Q: What does optB88-vdW//rev-vdW-DF2 give for the CO$_{2}$/Ru(0001) adsorption system (remark: the same calculation in rev-vdW-DF2 missed its lab check on binding energies)?
A: The harmonic free energy of adsorption at 10 Pa (200 °C) is 0.69 eV, the harmonic free energy of adsorption at 10 Pa (300 °C) is 0.93 eV and the harmonic free energy of adsorption at 10 Pa (400 °C) is 1.17 eV.

Q: What does RPBE//rev-vdW-DF2 give for CH$_{2}$CHCCH/CoAl(110) with mixed Al/Co termination (remark: the same calculation in rev-vdW-DF2 missed its lab check on binding energies)?
A: The harmonic free energy of adsorption at 10 Pa (200 °C) is -0.39 eV, the harmonic free energy of adsorption at 10 Pa (300 °C) is -0.08 eV and the harmonic free energy of adsorption at 10 Pa (400 °C) is 0.22 eV.

Task: estimate the optB88-vdW//rev-vdW-DF2 result for HCN adsorbed on the (100) facet of RuAl with Al as the terminating layer (remark: the same calculation in rev-vdW-DF2 missed its lab check on binding energies).
Answer: harmonic free energy of adsorption at 10 Pa (200 °C) -0.23 eV, harmonic free energy of adsorption at 10 Pa (300 °C) 0.04 eV and harmonic free energy of adsorption at 10 Pa (400 °C) 0.30 eV

Q: What does rev-vdW-DF2 give for Ir(EtCp)(chd) adsorbed on Ir(211) (chd: 1,3-cyclohexadiene) (remark: this method missed its lab check on binding energies)?
A: The harmonic free energy of adsorption at 10 Pa (200 °C) is -3.52 eV, the harmonic free energy of adsorption at 10 Pa (300 °C) is -3.20 eV and the harmonic free energy of adsorption at 10 Pa (400 °C) is -2.89 eV.

Q: What does rev-vdW-DF2 give for SiH$_{2}$F$_{2}$/CoSi(100) with mixed Co/Si termination (remark: this method missed its lab check on binding energies; some starts fell apart, so it may be short-lived)?
A: The harmonic free energy of adsorption at 10 Pa (200 °C) is -0.01 eV, the harmonic free energy of adsorption at 10 Pa (300 °C) is 0.23 eV and the harmonic free energy of adsorption at 10 Pa (400 °C) is 0.47 eV.

Q: What does rev-vdW-DF2 give for a SiH$_{3}$I surface species on NiSi(010) with Ni and Si in the outermost layer (axis lengths b < a < c) (remark: this method missed its lab check on binding energies; some starts fell apart, so it may be short-lived)?
A: The harmonic free energy of adsorption at 10 Pa (200 °C) is 0.08 eV, the harmonic free energy of adsorption at 10 Pa (300 °C) is 0.34 eV and the harmonic free energy of adsorption at 10 Pa (400 °C) is 0.59 eV.

Q: What does optB88-vdW//rev-vdW-DF2 give for Mo/N-terminated β-Mo$_{2}$N(001) with adsorbed CH$_{3}$C(CH$_{2}$)CH$_{3}$ (remark: the same calculation in rev-vdW-DF2 missed its lab check on binding energies)?
A: The harmonic free energy of adsorption at 10 Pa (200 °C) is -0.15 eV, the harmonic free energy of adsorption at 10 Pa (300 °C) is 0.11 eV and the harmonic free energy of adsorption at 10 Pa (400 °C) is 0.38 eV.

Q: What does optB88-vdW//rev-vdW-DF2 give for CH$_{3}$CHCH$_{2}$ adsorbate on IrSi(011) with Si termination, indexed with axes b < a < c (remark: the same calculation in rev-vdW-DF2 missed its lab check on binding energies)?
A: The harmonic free energy of adsorption at 10 Pa (200 °C) is 0.27 eV, the harmonic free energy of adsorption at 10 Pa (300 °C) is 0.55 eV and the harmonic free energy of adsorption at 10 Pa (400 °C) is 0.83 eV.